Compound  Space group  System  Method  Result
Al6GaPdBa2  R-3m, #166  -  r2SCAN meta-GGA  mean Bader basin volume (Ba) 29.5 Å³; mean Bader basin volume (Pd) 38.7 Å³; mean Bader basin volume (Ga) 29.0 Å³; mean Bader basin volume (Al) 18.4 Å³
chalcopyrite ZnGeSb2  -  -  r2SCAN+rVV10  mean electron mass 0.07 m_e
Sn2La6Si  Amm2, #38  -  r2SCAN meta-GGA  mean Bader charge (La) 0.95 e; mean Bader charge (Sn) -1.87 e; mean Bader charge (Si) -1.98 e
monoclinic Li2CoS2O8  -  -  HSE06 hybrid DFT  calculated band gap 5.00 eV
SnAgSbSe3  P2_1/m, #11  -  r2SCAN+rVV10  hole mass (along b) 0.37 m_e; hole mass (at 11° from [10−1]) 0.41 m_e; hole mass (at 6° from [101]) 0.69 m_e
CoTlKCl4  P2_1/m, #11  -  r2SCAN+U+rVV10 shifted to the HSE06 gap  refractive index at long wavelengths 1.79; electronic permittivity 3.22; refractive index at 589 nm 1.83; birefringence at long wavelengths 0.036; birefringence at 589 nm 0.038; Abbe number 30
BiLaO4  P2_1/c, #14  -  r2SCAN meta-GGA  bulk modulus 125 GPa
In5Tb3S12  P2_1/m, #11  -  r2SCAN meta-GGA  bulk modulus 65 GPa
VNb2TaSe8  R3m, #160  -  r2SCAN+rVV10  electrons per atom (filled shells, Ta 5d) 3.9; electrons per atom (filled shells, Nb 4d) 4.1; electrons per atom (filled shells, V 3d) 3.8; band centre from the Fermi level (filled shells, V 3d) -2.22 eV; electrons per atom (filled shells, Se 4p) 4.3; band centre from the Fermi level (filled shells, Se 4p) -3.07 eV
V2Ni6Cu  P42/mnm  -  r2SCAN meta-GGA  nearest neighbours (Ni–Cu) 2.45 Å; nearest neighbours (V–Ni) 2.45 Å
Pd3NiBa2Sb4  P-4m2, #115  -  HSE06 hybrid DFT  calculated band gap 0.00 eV
GaIn3  Cmcm, #63  -  r2SCAN meta-GGA  absorption of a small sphere in water (400 to 700 nm) 3.2 μm²/μm³; absorption of a small sphere in water (700 to 1350 nm) 0.90 μm²/μm³
PuNp2Rb2Te6  C2/m, #12  -  r2SCAN+rVV10  energy of formation -1.33 eV/atom
Ba5AuIn4  P4/mmm  -  r2SCAN meta-GGA  interband ε2 (3 eV) 4.3; interband ε2 (5 eV) 3.7
TlAtBr4  C2/c, #15  -  r2SCAN+rVV10  mean Bader basin volume (Tl) 19.8 Å³; mean Bader basin volume (At) 48.1 Å³; mean Bader basin volume (Br) 37.1 Å³
ZnCaBaSb2  Cmc2_1, #36  -  r2SCAN+rVV10  distance to the next valence band 0.01 eV
UTl2Sb2S6  P-1, #2  -  r2SCAN+rVV10  largest spin moment within a sphere 1.89 μB
NiKAsCl6  P312, #149  -  r2SCAN+U+rVV10  energy above hull 57 meV/atom; density 2.69 g/cm³
La2Sr3Ge4  P2_1/c, #14  -  r2SCAN meta-GGA  field gradient Vzz (La) -7.41 ×10²¹ V/m²; field gradient's asymmetry (La) 0.25; quadrupole coupling size (La) 36.9 MHz; highest NQR line (La) 7.86 MHz
ZrRuAu2  P4/mmm  99Ru Mössbauer spectrum  r2SCAN meta-GGA  isomer shift against Ru metal (Ru) -0.50 mm/s; quadrupole coupling (Ru) -0.49 mm/s; field gradient Vzz (Ru) -6.32 ×10²¹ V/m²; field gradient's asymmetry (Ru) 0.00
ScAuGeS3  Cmcm, #63  -  r2SCAN shifted to the HSE06 gap  refractive index at long wavelengths 3.38; electronic permittivity 11.4; refractive index at 589 nm 4.56; birefringence at long wavelengths 0.228; birefringence at 589 nm 0.739; onset of direct absorption at 1 per μm 1.66 eV
CaNiP2O7  P-1  -  HSE06 hybrid DFT  calculated least direct gap 5.52 eV
LaFe4B  P6/mmm  -  r2SCAN meta-GGA  magnetisation 1.20 T; spin polarisation at Fermi level -21 %
Sn4PdBa  Cmcm, #63  -  r2SCAN meta-GGA  electrons per atom (filled shells, Sn 5p) 2.7; band centre from the Fermi level (filled shells, Sn 5p) -2.92 eV